At the r2SCAN+rVV10 level, the Mg$_2$Sn(111)/Rb$_2$PbCl$_6$(111) interface shows a work of separation of 1.80 J/m², a shortest distance across of 2.31 Å and an interface dipole of -2.19 eV.
According to r2SCAN+rVV10 with HSE06 band edges, Ge$_4$As$_2$Te$_7$(0001) on a hexagonal MoTe$_2$(0001) substrate, coincidence cell 2 has a valence offset (film less substrate) of 0.834 eV.